Simulation summary

formula & system & functional & remark & thermochemical threshold Eth(0 K) [eV] \\
\hline
the gas-phase dissociative electron attachment e⁻ + Mg(iPr)Cl → Mg(iPr) + Cl⁻ & - & ωB97M-V//ωB97X-D3(BJ) & not checked against measurements & 1.30 \\
gas-phase EI fragmentation pathway CF3CH2 + e⁻ → [CF3]⁺ + CH2 + 2e⁻ & parent molecule: 2,2,2-trifluoroethyl radical & ωB97M-V//ωB97X-D3(BJ) & not checked against measurements & 13.56 \\
the gas-phase dissociative ionization e⁻ + HN3 → N2 + NH⁺ + 2 e⁻ & parent molecule: hydrazoic acid & r2SCAN-D4//ωB97X-D3(BJ) & a ground state's spin is unsure & 14.70 \\
gas-phase DEA pathway of MoCl5(SH) with MoCl5⁻ as the ionic fragment and SH as the neutral fragment & - & r2SCAN-D4//ωB97X-D3(BJ) & not checked against measurements & -2.93 \\
gas-phase ion-pair formation e⁻ + Rh(Me-amd)(cod) → Rh(cod)⁺ + Me-amd⁻ + e⁻ & Me-amd: N,N'-dimethylacetamidinato, cod: 1,5-cyclooctadiene & PBE0-D3(BJ)//ωB97X-D3(BJ) & not checked against measurements & 8.07 \\
gas-phase EI fragmentation pathway NbF5(C2H4) + e⁻ → [NbF5]⁺ + C2H4 + 2e⁻ & - & r2SCAN-D4//ωB97X-D3(BJ) & not checked against measurements & 13.57 \\
gas-phase dissociative electron attachment e⁻ + Et2O → OEt⁻ + C2H5 & parent molecule: diethyl ether & ωB97M-V//ωB97X-D3(BJ) & not checked against measurements & 1.98 \\
the gas-phase dissociative electron attachment e⁻ + NbF2Cl2 → NbF2Cl + Cl⁻ & - & PBE0-D3(BJ)//ωB97X-D3(BJ) & not checked against measurements & 0.57 \\
the gas-phase dissociative electron attachment e⁻ + ScOBr → ScBr⁻ + O & - & ωB97M-V//ωB97X-D3(BJ) & not checked against measurements & 5.80 \\
gas-phase ion-pair dissociation e⁻ + HfF(NH2) → Hf(NH2)⁺ + F⁻ + e⁻ & - & r2SCAN-D4//ωB97X-D3(BJ) & not checked against measurements; the spin-orbit correction may lower a closed shell slightly too much & 9.85 \\
gas-phase ion-pair formation e⁻ + BCl2(Me-amd) → BCl(Me-amd)⁺ + Cl⁻ + e⁻ & Me-amd: N,N'-dimethylacetamidinato & r2SCAN-D4//ωB97X-D3(BJ) & not checked against measurements & 6.32 \\
gas-phase dissociative ionization e⁻ + GeHMe3 → GeHMe2⁺ + CH3 + 2 e⁻ & - & CCSD(T)//ωB97X-D3(BJ) & not checked against measurements & 10.21 \\
the gas-phase dissociative electron attachment e⁻ + Ni(CO)3(NMe3) → Ni(CO)3⁻ + NMe3 & - & r2SCAN-D4//ωB97X-D3(BJ) & not checked against measurements & -0.53 \\
gas-phase ion-pair formation e⁻ + GeCl4(py) → GeCl4⁻ + pyridine⁺ + e⁻ & py: pyridine & PBE0-D3(BJ)//ωB97X-D3(BJ) & not checked against measurements & 7.14 \\
gas-phase dissociative ionization e⁻ + CF2=CFCH=CH2 → CH2CCFCF2 + H⁺ + 2 e⁻ & parent molecule: 1,1,2-trifluoro-1,3-butadiene & B2GP-PLYP-D3(BJ)//ωB97X-D3(BJ) & this method's mean absolute error is over its lab check's limit & 18.04 \\
dissociative electron capture by gaseous SnClBr3 to give SnClBr2⁻ and atomic bromine & - & ωB97M-V//ωB97X-D3(BJ) & not checked against measurements & -1.13 \\
gas-phase dissociative electron attachment e⁻ + GeMe3(OiPr) → GeMe2(OiPr) + CH3⁻ & - & B2GP-PLYP-D3(BJ)//ωB97X-D3(BJ) & not checked against measurements & 3.41 \\
SeI2 + I⁺ + 2e⁻ channel in the electron ionization of gas-phase SeI3 & - & CCSD(T)//ωB97X-D3(BJ) & not checked against measurements & 10.47 \\
the gas-phase ion-pair formation e⁻ + AlCl2(OPh) → AlCl(OPh)⁺ + Cl⁻ + e⁻ & - & B2GP-PLYP-D3(BJ)//ωB97X-D3(BJ) & not checked against measurements & 8.84 \\
dissociative electron capture by gaseous TeOBr2 to give TeBr2⁻ and atomic oxygen & - & r2SCAN-D4//ωB97X-D3(BJ) & not checked against measurements & 0.99 \\
gas-phase ion-pair formation e⁻ + Al(tBu)2 → Al(tBu)⁺ + tBu⁻ + e⁻ & - & B2GP-PLYP-D3(BJ)//ωB97X-D3(BJ) & not checked against measurements & 8.39 \\
gas-phase dissociative ionization e⁻ + AlH(nPr) → Al(nPr)⁺ + H + 2 e⁻ & - & PBE0-D3(BJ)//ωB97X-D3(BJ) & not checked against measurements & 9.23 \\
dissociative electron capture by gaseous SnOI to give SnI⁻ and atomic oxygen & - & ωB97M-V//ωB97X-D3(BJ) & not checked against measurements & 1.86 \\
the gas-phase dissociative electron attachment e⁻ + RuMeF2 → RuF2 + CH3⁻ & - & CCSD(T)//ωB97X-D3(BJ) & not checked against measurements & 1.94 \\
dissociative electron capture by gaseous ZrF(NH2) to give Zr(NH2)⁻ and atomic fluorine & - & r2SCAN-D4//ωB97X-D3(BJ) & not checked against measurements; a ground state's spin is unsure & 6.29 \\
gas-phase dissociative ionization e⁻ + Zr(NEtMe) → Zr + NEtMe⁺ (rearranged) + 2 e⁻ & - & PBE0-D3(BJ)//ωB97X-D3(BJ) & not checked against measurements; a ground state's spin is unsure; an atom's spin-orbit lowering may be too small & 8.75 \\
gas-phase EI fragmentation pathway Mg(CF3)2 + e⁻ → [Mg(CF3)]⁺ + CF3 + 2e⁻ & - & ωB97M-V//ωB97X-D3(BJ) & not checked against measurements & 10.33 \\
gas-phase ion-pair dissociation e⁻ + RuHF2 → RuHF⁺ + F⁻ + e⁻ & - & PBE0-D3(BJ)//ωB97X-D3(BJ) & not checked against measurements & 10.44 \\
dissociative electron attachment to gas-phase GeF3Cl yielding Cl⁻ and GeF3 & - & PBE0-D3(BJ)//ωB97X-D3(BJ) & not checked against measurements & 0.41 \\
gas-phase ion-pair formation e⁻ + NMe2 → MeN=CH2⁺ + H⁻ + e⁻ & parent molecule: dimethylaminyl radical & ωB97M-V//ωB97X-D3(BJ) & not checked against measurements & 9.68 \\
gas-phase dissociative ionization e⁻ + guan → (CH3)2CHNC(N(CH3)2)NC(CH3)2 + H⁺ + 2 e⁻ & parent molecule: the neutral radical of the N,N'-diisopropyl-2-dimethylamidoguanidinato ligand & ωB97M-V//ωB97X-D3(BJ) & not checked against measurements & 14.55 \\
RuF2 + O⁺ + 2e⁻ channel in the electron ionization of gas-phase RuOF2 & - & CCSD(T)//ωB97X-D3(BJ) & not checked against measurements; a large triples correction & 17.77 \\